Calculated properties

| Formula | Space group | Functional | Mass that the first step takes up as Si [%] |
|---|---|---|---|
| Th2Ta6O19 | P63/mcm | DFT-r2SCAN | 16.8 |